Calculated properties

The reaction Si-O + H2O → Si-OH + H-O of one molecule with one Si-O bond in porous organosilicate glass (SiCOH) with two methyl groups to three Si (modelled as Si27C18O45H54) (at one 1.62 Å bond picked as typical, with the attacked Si bonded to 3 O and 1 C, and the leaving O to 2 Si at an angle of 141° to the bond, with the molecule beside it, before it reacts) was studied in r2SCAN+rVV10 (remark: the glass is a bond-switching model), where its r(Si_attacked–O_leaving) equals 1.64 angstrom, its distance between the attacked Si and the O of the molecule equals 3.80 angstrom, its internuclear distance r from the transferred H to the O of the attacking molecule equals 0.97 angstrom and its distance between the leaving O and the transferred H equals 2.09 angstrom. The reaction Si-O + H2O → Si-OH + H-O of one molecule with one Si-O bond in amorphous SiO2 (densified) (at one 1.62 Å bond picked as typical, with the attacked Si bonded to 4 O, and the leaving O to 2 Si at an angle of 137° to the bond, in the product) was studied in r2SCAN+rVV10 (remark: the glass is a bond-switching model; other bonds change too; the attacked bond doesn't fully break), where its r(Si_attacked–O_leaving) equals 1.94 angstrom, its distance between the attacked Si and the O of the molecule equals 1.72 angstrom, its internuclear distance r from the transferred H to the O of the attacking molecule equals 3.12 angstrom and its distance between the leaving O and the transferred H equals 0.97 angstrom.